When the Ge_Ga defect (site 1 of 2) in ordered Ga0.25Al0.75As [Cm, No. 8] (on 1 of 4 sublattice sites) is calculated with r²SCAN+D3(BJ)-ATM, the ΔE_sub is 1.71 eV. When Sb substituting for Se in Sr2Fe3O3Se2 [Pbam] (1 in 8) is calculated with PBEsol, the ΔE_sub is 1.70 eV. When the S_O defect in Rb3WO3F3 [R3, No. 146] (on 1 of 9 sublattice sites) is calculated with PBEsol, the ΔE_sub is 2.55 eV. When Al substituting for Ge in Na2In2GeSe6 [Cc] (1 in 4) is calculated with r2SCAN (remark: doubtful: it includes the strain energy of another functional's geometry), the ΔE_sub is -0.58 eV. We ran PBEsol on Ge substituting for O (next to 4 La) in La2Zr2O7 [Fd-3m] (1 in 28) and found that its ΔE_sub is 10.94 eV. We ran PBEsol on the Co_Ta defect in orthorhombic lanthanum orthotantalate (on 1 of 4 sublattice sites) and found that its ΔE_sub is 8.80 eV. When the Sr_Ta defect in wolframite-type gallium orthotantalate (on 1 of 4 sublattice sites) is calculated with PBEsol, the ΔE_sub is 6.74 eV. When Si substituting for C (next to 1 Al and 3 W) in WAlC2 [P3m1] (1 in 18) is calculated with PET-MAD-S 1.6 (machine-learned potential), the ΔE_sub is 2.34 eV. When the Nb_Si defect in BC8 elemental silicon (on 1 of 64 sublattice sites) is calculated with rMS-RPBEl (remark: doubtful: it includes the strain energy of another functional's geometry), the ΔE_sub is 2.03 eV. We ran r²SCAN+SOC on Cu substituting for Pd (site 2 of 3) in Zr3Pd4 [R-3] (1 in 16) (remark: doubtful: it includes the strain energy of another functional's geometry) and found that its ΔE_sub is 1.16 eV. When the Zr_Y defect in CsCl-type YIn (on 1 of 16 sublattice sites) is calculated with r²SCAN+D3(BJ)-ATM+SOC, the ΔE_sub is 0.98 eV. When the B_C defect in strontium carbonate (SrCO3) [Imm2, No. 44] (on 1 of 8 sublattice sites) is calculated with LDA (remark: doubtful: it includes the strain energy of another functional's geometry), the ΔE_sub is -0.56 eV. When the Ga_Si defect in La2Fe2GeSi [P4mm, No. 99] (on 1 of 4 sublattice sites) is calculated with PET-MAD-S 1.6 (machine-learned potential), the ΔE_sub is 0.83 eV. We ran PBEsol on Co substituting for Pd (site 2 of 4) in Pd9AgBi2 [P4/mmm] (1 in 18) and found that its ΔE_sub is 1.30 eV. We ran PBEsol on Si substituting for As in Ca3AsP2 [P-62m] (1 in 6) and found that its ΔE_sub is 1.72 eV. We ran PBEsol on Pb substituting for Ga in KGaPo2 [I4/mcm] (1 in 8) and found that its ΔE_sub is 0.40 eV. When Pt substituting for Au in Ca4AuGa3 [Pmm2] (1 in 4) is calculated with OFR2 (remark: doubtful: it includes the strain energy of another functional's geometry), the ΔE_sub is -0.53 eV. When the Br_Se defect in Hf4AlC2Se [P-6m2, No. 187] (on 1 of 4 sublattice sites) is calculated with PBEsol, the ΔE_sub is 1.19 eV. We ran LDA on the Ag_Sr defect in SrCa2WN4 [Pmn21, No. 31] (on 1 of 4 sublattice sites) (remark: doubtful: it includes the strain energy of another functional's geometry) and found that its ΔE_sub is 4.97 eV. We ran PET-OMAD-S (machine-learned potential) on the In_Ge defect in ordered RuGe0.25Si0.75 [P4/mmm, No. 123] (on 1 of 4 sublattice sites) and found that its ΔE_sub is 0.93 eV. When Pb substituting for Bi in YZrBi [I4/mmm] (1 in 10) is calculated with r²SCAN+rVV10, the ΔE_sub is 0.51 eV. We ran r2SCAN on the Cr_V defect in VMo2S4 [P-1, No. 2] (on 1 of 4 sublattice sites) (remark: doubtful: it includes the strain energy of another functional's geometry) and found that its ΔE_sub is 0.58 eV. When the Li_W defect in wolfram (W) (on 1 of 32 sublattice sites) is calculated with HSE06, the ΔE_sub is 1.87 eV. We ran HSE06 on Al substituting for Hg in BeHgS2 [P-4m2] (1 in 8) (remark: doubtful: it includes the strain energy of another functional's geometry) and found that its ΔE_sub is -0.56 eV. When the Cd_Al defect (site 2 of 2) in ordered Sc3In0.25Al0.75 [P4/mmm, No. 123] (on 1 of 6 sublattice sites) is calculated with PBEsol, the ΔE_sub is 0.44 eV. When the Cl_S defect (site 6 of 7) in W3MoS7Se [Pm, No. 6] (on 1 of 28 sublattice sites) is calculated with PET-OMat-S (machine-learned potential) (remark: doubtful: it includes the strain energy of another functional's geometry), the ΔE_sub is 0.77 eV. We ran BEEF-vdW on the Cd_Ta defect (site 3 of 3) in tantalum(IV) selenide (TaSe2) [P-6m2, No. 187] (on 1 of 12 sublattice sites) and found that its ΔE_sub is 2.90 eV. We ran LDA on Sb substituting for Pb in tetragonal PbTiO3 [P4mm] (1 in 8) (remark: doubtful: it includes the strain energy of another functional's geometry) and found that its ΔE_sub is 0.90 eV. When the Zn_Al defect in LaYGaAl [F-43m, No. 216] (on 1 of 16 sublattice sites) is calculated with r²SCAN+SOC, the ΔE_sub is -0.02 eV. We ran rVV10 on V substituting for Ti in TiMoSTe3 [P3m1] (1 in 4) and found that its ΔE_sub is 1.20 eV. We ran BEEF-vdW on the Ag_Si defect in zinc orthosilicate (Zn2SiO4) [I-42d, No. 122] (on 1 of 8 sublattice sites) (remark: doubtful: it includes the strain energy of another functional's geometry) and found that its ΔE_sub is 11.61 eV. When the Sb_S defect (3-fold site) in K2SrZn2S4 [C2/m, No. 12] (on 1 of 24 sublattice sites) is calculated with r2SCAN, the ΔE_sub is 2.92 eV.